{"compound": "Li₂Mg₉HfW₄O₂₄", "space_group": "R3, No. 146", "method": "a switching path (energies and Berry phases in r²SCAN+U)", "intrinsic coercive field [MV/cm]": 45.8}